SrHf₄S₈ (space group R3̄m)
functional: r2SCAN
Hf 5d electron count per atom (filled states): 2.8
S 3p electron count per atom (filled states): 4.7
E_F-referenced center of mass of the occupied S 3p partial DOS: -4.34 eV

Ag₂NiBr₆ (space group P2₁/c)
functional: r2SCAN+U+rVV10
Ag 4d electron count per atom (filled states): 9.6
E_F-referenced center of mass of the occupied Ag 4d partial DOS: -3.51 eV
Ni 3d electron count per atom (filled states): 8.3
E_F-referenced center of mass of the occupied Ni 3d partial DOS: -3.81 eV
Br 4p electron count per atom (filled states): 5.4
E_F-referenced center of mass of the occupied Br 4p partial DOS: -2.32 eV

MgCd₂UO₆ (space group P2₁/c)
functional: r2SCAN
O 2p electron count per atom (filled states): 4.9
O 2p-band center vs. VBM (occupied states): -2.18 eV

Ba2AlCr2F11 (space group P32)
functional: r2SCAN+U
Ba 5p electron count per atom (filled states): 6.0
Ba 5p-band center vs. VBM (occupied states): -12.50 eV
Al 3p electron count per atom (filled states): 0.5
Al 3p-band center vs. VBM (occupied states): -6.90 eV
Cr 3d electron count per atom (filled states): 4.3
Cr 3d-band center vs. VBM (occupied states): -1.40 eV

HfCrFe (space group Imma)
functional: r2SCAN
Hf 5d electron count per atom (filled states): 3.1
E_F-referenced center of mass of the occupied Hf 5d partial DOS: -2.13 eV
Cr 3d electron count per atom (filled states): 5.1
E_F-referenced center of mass of the occupied Cr 3d partial DOS: -2.10 eV
Fe 3d electron count per atom (filled states): 6.7
E_F-referenced center of mass of the occupied Fe 3d partial DOS: -2.58 eV

V₆Mn₅Fe (space group Immm)
functional: r2SCAN
V 3d electron count per atom (filled states): 3.9
E_F-referenced center of mass of the occupied V 3d partial DOS: -1.98 eV
Mn 3d electron count per atom (filled states): 5.8
E_F-referenced center of mass of the occupied Mn 3d partial DOS: -2.51 eV
Fe 3d electron count per atom (filled states): 6.7
E_F-referenced center of mass of the occupied Fe 3d partial DOS: -3.07 eV

Ba3TeS2 (space group Immm)
functional: r2SCAN+rVV10
Ba 5p electron count per atom (filled states): 6.0
Ba 5p-band center vs. VBM (occupied states): -12.22 eV
Te 5s electron count per atom (filled states): 1.8
Te 5s-band center vs. VBM (occupied states): -9.16 eV
Te 5p electron count per atom (filled states): 5.4
Te 5p-band center vs. VBM (occupied states): -0.88 eV

YInSn2 (space group I4/mmm)
functional: r2SCAN
Y 4d electron count per atom (filled states): 2.3
E_F-referenced center of mass of the occupied Y 4d partial DOS: -2.47 eV
In 5s electron count per atom (filled states): 1.3
E_F-referenced center of mass of the occupied In 5s partial DOS: -5.20 eV
In 5p electron count per atom (filled states): 1.8
E_F-referenced center of mass of the occupied In 5p partial DOS: -3.78 eV

Sm₅Ru₁₉P₁₂ (space group P6̄2m)
functional: r2SCAN
Sm 5d electron count per atom (filled states): 2.2
E_F-referenced center of mass of the occupied Sm 5d partial DOS: -2.81 eV
Ru 4d electron count per atom (filled states): 7.4
E_F-referenced center of mass of the occupied Ru 4d partial DOS: -2.59 eV
P 3p electron count per atom (filled states): 3.3
E_F-referenced center of mass of the occupied P 3p partial DOS: -5.02 eV

BiIrS (space group Pca21)
functional: r2SCAN
Bi 6s electron count per atom (filled states): 1.8
Bi 6s-band center vs. VBM (occupied states): -10.90 eV
Bi 6p electron count per atom (filled states): 3.0
Bi 6p-band center vs. VBM (occupied states): -3.39 eV
Ir 5d electron count per atom (filled states): 8.0
Ir 5d-band center vs. VBM (occupied states): -2.47 eV

Pd₆Ag₂Sn (space group C2/m)
functional: r2SCAN
Sn 5p electron count per atom (filled states): 2.5
E_F-referenced center of mass of the occupied Sn 5p partial DOS: -4.07 eV

PdPt₂Te₄ (space group C2/m)
functional: r2SCAN
Pd 4d electron count per atom (filled states): 9.3
E_F-referenced center of mass of the occupied Pd 4d partial DOS: -3.05 eV
Pt 5d electron count per atom (filled states): 8.8
E_F-referenced center of mass of the occupied Pt 5d partial DOS: -4.05 eV
Te 5s electron count per atom (filled states): 1.9
E_F-referenced center of mass of the occupied Te 5s partial DOS: -12.09 eV

Zr4CO (space group Pnc2)
functional: r2SCAN
Zr 4d electron count per atom (filled states): 2.9
E_F-referenced center of mass of the occupied Zr 4d partial DOS: -1.92 eV
C 2p electron count per atom (filled states): 3.3
E_F-referenced center of mass of the occupied C 2p partial DOS: -3.24 eV
O 2p electron count per atom (filled states): 4.8
E_F-referenced center of mass of the occupied O 2p partial DOS: -6.78 eV

Zn₇Ga₃ (space group C2/m)
functional: r2SCAN
Zn 3d electron count per atom (filled states): 10
E_F-referenced center of mass of the occupied Zn 3d partial DOS: -7.90 eV
Ga 4s electron count per atom (filled states): 1.6
E_F-referenced center of mass of the occupied Ga 4s partial DOS: -6.60 eV
Ga 4p electron count per atom (filled states): 3.1
E_F-referenced center of mass of the occupied Ga 4p partial DOS: -3.87 eV

NaEuIrH₆ (space group F4̄3m)
functional: r2SCAN
Eu 5d electron count per atom (filled states): 1.4
Eu 5d-band center vs. VBM (occupied states): -5.14 eV
Eu 4f electron count per atom (filled states): 6.9
Eu 4f-band center vs. VBM (occupied states): -0.05 eV
Ir 5d electron count per atom (filled states): 8.0
Ir 5d-band center vs. VBM (occupied states): -4.53 eV

Ni₃Te₂ (space group P2₁/m)
functional: r2SCAN
Ni 3d electron count per atom (filled states): 8.9
E_F-referenced center of mass of the occupied Ni 3d partial DOS: -1.89 eV
Te 5s electron count per atom (filled states): 1.8
E_F-referenced center of mass of the occupied Te 5s partial DOS: -12.53 eV
Te 5p electron count per atom (filled states): 4.3
E_F-referenced center of mass of the occupied Te 5p partial DOS: -4.61 eV

BiSc₂TaO₈ (space group Cmmm)
functional: r2SCAN
Bi 6s electron count per atom (filled states): 1.0
Bi 6s-band center vs. VBM (occupied states): -9.08 eV
Bi 6p electron count per atom (filled states): 1.0
Bi 6p-band center vs. VBM (occupied states): -4.48 eV
Sc 3d electron count per atom (filled states): 1.1
Sc 3d-band center vs. VBM (occupied states): -2.79 eV

IrCu₆Zn₁₀ (space group P3̄1m)
functional: r2SCAN
Ir 5d electron count per atom (filled states): 8.6
E_F-referenced center of mass of the occupied Ir 5d partial DOS: -2.16 eV
Cu 3d electron count per atom (filled states): 9.8
E_F-referenced center of mass of the occupied Cu 3d partial DOS: -3.37 eV
Zn 3d electron count per atom (filled states): 10
E_F-referenced center of mass of the occupied Zn 3d partial DOS: -7.65 eV

Hf2NiZnN (space group P4/nmm)
functional: r2SCAN
Hf 5d electron count per atom (filled states): 2.8
E_F-referenced center of mass of the occupied Hf 5d partial DOS: -3.30 eV
Ni 3d electron count per atom (filled states): 8.9
E_F-referenced center of mass of the occupied Ni 3d partial DOS: -2.63 eV
Zn 3d electron count per atom (filled states): 9.9
E_F-referenced center of mass of the occupied Zn 3d partial DOS: -7.87 eV

BaV₆O₁₁ (space group Cmcm)
functional: r2SCAN+U
Ba 5p electron count per atom (filled states): 5.9
Ba 5p-band center vs. VBM (occupied states): -12.25 eV
V 3d electron count per atom (filled states): 3.1
V 3d-band center vs. VBM (occupied states): -3.04 eV
O 2p electron count per atom (filled states): 5.0
O 2p-band center vs. VBM (occupied states): -4.53 eV

NiIr₅S₈ (space group F4̄3m)
functional: r2SCAN
Ni 3d electron count per atom (filled states): 8.8
E_F-referenced center of mass of the occupied Ni 3d partial DOS: -1.69 eV
Ir 5d electron count per atom (filled states): 7.6
E_F-referenced center of mass of the occupied Ir 5d partial DOS: -3.29 eV
S 3p electron count per atom (filled states): 4.4
E_F-referenced center of mass of the occupied S 3p partial DOS: -5.18 eV

KBe₂InF₈ (space group C2/m)
functional: r2SCAN
F 2p electron count per atom (filled states): 5.6
F 2p-band center vs. VBM (occupied states): -2.01 eV

C₁₀H₁₇N₃PbS₂ (space group P1̄)
functional: r2SCAN+rVV10
Pb 6p electron count per atom (filled states): 1.3
Pb 6p-band center vs. VBM (occupied states): -3.14 eV
C 2p electron count per atom (filled states): 2.8
C 2p-band center vs. VBM (occupied states): -6.16 eV
S 3p electron count per atom (filled states): 4.5
S 3p-band center vs. VBM (occupied states): -2.28 eV

La2Sb5 (space group P21/m)
functional: r2SCAN+rVV10
La 5d electron count per atom (filled states): 2.1
E_F-referenced center of mass of the occupied La 5d partial DOS: -2.51 eV
La 4f electron count per atom (filled states): 0.2
E_F-referenced center of mass of the occupied La 4f partial DOS: -1.52 eV
Sb 5s electron count per atom (filled states): 1.6
E_F-referenced center of mass of the occupied Sb 5s partial DOS: -9.16 eV

Ca₃Mn₂Si₃O₁₂ (space group I4₁/a)
functional: r2SCAN+U
Mn 3d electron count per atom (filled states): 4.9
Mn 3d-band center vs. VBM (occupied states): -3.78 eV
Si 3p electron count per atom (filled states): 0.9
Si 3p-band center vs. VBM (occupied states): -5.04 eV
O 2p electron count per atom (filled states): 5.2
O 2p-band center vs. VBM (occupied states): -3.45 eV

C₁₅H₁₅F₃N₂O₂S (space group P1̄)
functional: r2SCAN+rVV10
N 2p electron count per atom (filled states): 3.6
N 2p-band center vs. VBM (occupied states): -5.92 eV
S 3p electron count per atom (filled states): 4.4
S 3p-band center vs. VBM (occupied states): -1.22 eV
F 2p electron count per atom (filled states): 5.1
F 2p-band center vs. VBM (occupied states): -6.35 eV

Sr₂PdCu₃As₄ (space group P4̄m2)
functional: r2SCAN
As 4p electron count per atom (filled states): 4.1
E_F-referenced center of mass of the occupied As 4p partial DOS: -3.46 eV

C18H10Br2Cl4N2 (space group P21/c)
functional: r2SCAN+rVV10
Br 4p electron count per atom (filled states): 5.0
Br 4p-band center vs. VBM (occupied states): -3.00 eV
Cl 3p electron count per atom (filled states): 5.0
Cl 3p-band center vs. VBM (occupied states): -4.35 eV

In₃Al₂F₉ (space group R3̄c)
functional: r2SCAN
F 2p electron count per atom (filled states): 5.6
F 2p-band center vs. VBM (occupied states): -4.18 eV

WPt (space group Pmma)
functional: r2SCAN
W 5d electron count per atom (filled states): 5.0
E_F-referenced center of mass of the occupied W 5d partial DOS: -3.14 eV
Pt 5d electron count per atom (filled states): 8.8
E_F-referenced center of mass of the occupied Pt 5d partial DOS: -4.71 eV

Ba₅GaAl₅ (space group P6̄m2)
functional: r2SCAN
Ba 5p electron count per atom (filled states): 6.0
E_F-referenced center of mass of the occupied Ba 5p partial DOS: -14.12 eV
Ga 4s electron count per atom (filled states): 1.7
E_F-referenced center of mass of the occupied Ga 4s partial DOS: -5.22 eV
Ga 4p electron count per atom (filled states): 3.2
E_F-referenced center of mass of the occupied Ga 4p partial DOS: -0.60 eV

ZrRuPtIn (space group I4̄m2)
functional: r2SCAN
Zr 4d electron count per atom (filled states): 2.9
E_F-referenced center of mass of the occupied Zr 4d partial DOS: -2.99 eV
Ru 4d electron count per atom (filled states): 7.5
E_F-referenced center of mass of the occupied Ru 4d partial DOS: -2.00 eV
Pt 5d electron count per atom (filled states): 8.9
E_F-referenced center of mass of the occupied Pt 5d partial DOS: -4.02 eV